Computed values

the AlCl(a) → Al(a) + Cl(a) dissociation step on the Rh(100) facet was studied in r2SCAN+rVV10//rev-vdW-DF2 (remark: this method puts whole depositions too far uphill), where its reaction energy for separately adsorbed reactants and products equals -0.02 eV. the decomposition of surface-bound BH3 to surface-bound BH2 and H on Mo(110) with 2.7 coadsorbed N(CH3)2 per nm² (surface cell area 1.12 nm²) was studied in r2SCAN+rVV10//rev-vdW-DF2 (remark: not checked against measurements), where its reaction energy for separately adsorbed reactants and products equals -0.35 eV. Within HSE06-D3(BJ)//r2SCAN+rVV10 with a CCSD(T) cluster correction, the reaction O-SiH2I* + OH → O-SiHI* + H2O (hydrogen abstraction by a radical; following O-H* + SiH2I2 → O-SiH2I* + HI; the grafted Si is bonded to one O of the surface) on α-cristobalite SiO2(101) at a hydroxyl coverage of 4.9 nm⁻² (one OH per silanol Si) (1.63 nm² supercell) (remark: not checked against measurements) is found to have a ΔE_rxn (separated reactants → separated products) of -1.23 eV, an energy change on going from infinitely separated reactants to surface-bound products, before any desorb of -1.74 eV and an energy of desorption of the volatile reaction product of 0.50 eV. The reaction ZrCp(NMe2)3 → Zr(C5H5)(NMe2)2* + NMe2* (dissociative adsorption) on bare monoclinic HfO2(-111) (1.31 nm² surface cell) was studied in rev-vdW-DF2//r2SCAN+rVV10 (remark: not checked against measurements), where its reaction energy relative to the separated reactants equals -2.78 eV.